{"formula": "Ag1 Al8 Cu1 Ni2 Pt4", "sg": "No. 44", "xc": "DFT-PBEsol", "remark": "doubtful: it includes the strain energy of another functional's geometry", "E_form [eV atom⁻¹]": -0.68}
{"formula": "AlSb", "sg": "F-43m", "case": "(110) surface, 8.8 Å film", "measured": "ionisation energy 5.22 eV (single crystal, (110) face, 2e+17 carriers per cm³, 300 K, p-type, photoemission threshold)", "xc": "HSE06@PBE", "IP [eV]": 5.19}
{"formula": "Na4 Pt1 Ru1 Sb4", "sg": "No. 2", "case": "neutral platinum-on-sodium antisite (PtNa) (15-fold site), calculated in a cell of 30 atoms", "xc": "DFT-PBE", "DOS within ~0.4 eV of E_F [states/eV per atom]": 0.486}
{"formula": "ordered Ga₀.₅Al₀.₅Sb", "sg": "No. 160", "case": "(112̄0) face, film thickness 11.0 Å", "xc": "PBE0@PBE", "E_vac − E_CBM [eV]": 3.58}
{"formula": "Al8 Co4 Ni1 Pt2 Ti1", "sg": "No. 44", "xc": "DFT-PBE", "volume per atom [A^3/atom]": 13.1}
{"formula": "Cu1 Rb1 Te1", "sg": "No. 129", "case": "(100) face, film thickness 7.1 Å", "xc": "HSEsol", "IP [eV]": 3.66}
{"formula": "AgInSe2", "sg": "P3m1", "measured": "AgInSe2 (I-42d): formation enthalpy -241.8 kJ/mol", "xc": "PBE+D3(BJ)", "remark": "doubtful: it includes the strain energy of another functional's geometry", "E_form [eV atom⁻¹]": -0.27}
{"formula": "Cu3 Sb1 Se4", "sg": "No. 121", "case": "tungsten at the antimony position (WSb), substituted fraction x = 1/4", "xc": "DFT-r2SCAN", "ΔE_sub [eV]": 0.30}
{"formula": "rhombohedral Bi", "sg": "R-3m", "case": "(0001) surface, 15.5 Å film", "measured": "Bi (phase not stated): mean surface energy 0.55 J/m² (523 K, approximate value)", "xc": "r2SCAN+D3(BJ)", "remark": "doubtful: it includes the strain energy of another functional's geometry", "specific surface energy [J m⁻²]": 0.32}
{"formula": "Au1 Pd1 Sn8", "sg": "No. 21", "case": "(010) face, film thickness 11.7 Å", "xc": "WC", "work function φ [eV]": 4.13}
{"formula": "ordered Ta₀.₅Nb₀.₅C", "sg": "No. 187", "case": "(112̄0) face, film thickness 3.7 Å", "xc": "DFT-PBE", "work function φ [eV]": 3.95}
{"formula": "FeB-type lanthanum monosilicide", "case": "neutral silicon vacancy defect (VSi), 32-atom simulation cell, Si-rich chemical potentials", "xc": "SevenNet-l3i5 (machine-learned potential)", "energy of formation [eV]": 1.89}
{"formula": "ordered CsCd₀.₅Hg₀.₅Cl₃", "sg": "No. 225", "xc": "TPSS", "volume per atom [A^3/atom]": 30.7}
{"formula": "Al2 Co1 Cu1", "sg": "No. 123", "case": "(110) face, film thickness 10.1 Å", "xc": "DFT-PBEsol", "specific surface energy [J m⁻²]": 1.78}
{"formula": "rock-salt HfC", "sg": "Fm-3m", "xc": "DFT-PBE", "DOS within ~0.4 eV of E_F [states/eV per atom]": 0.144}
{"formula": "hexagonal close-packed rhodium", "case": "(0001) face, film thickness 17.5 Å", "xc": "DFT-PBEsol", "DOS within ~0.2 eV of E_F [states/eV per atom]": 1.716}